Formula & Case & Method & Remark & Adsorption energy for molecular (undissociated) adsorption, negative if favorable [eV] \\
\hline
a-SiO₂ slab with 4.1 surface OH per nm² & (cyclopentadienyl)tris(dimethylamido)hafnium adsorbed on a full inhibitor layer of trimethoxy(propyl)silane (bound by Si(nPr)(OMe)3 + H* → SiC5H13O2* + CH4O; 2.8 per nm²), 1.45 nm² cell & HSE06-D3(BJ)//r2SCAN+rVV10 & not checked against measurements; one patch of a glass that a learned potential made; the slab has a lower form & -0.72 \\
bare W(110) & tetrakis(dimethylamido)hafnium adsorbed on a full inhibitor layer of (dimethylamino)trimethylsilane (bound by SiMe3(NMe2) → SiC5H14N* + ½ H2; 2.0 per nm²), less one molecule per cell,, 1.48 nm² cell & r2SCAN+rVV10 & not checked against measurements & -2.35 \\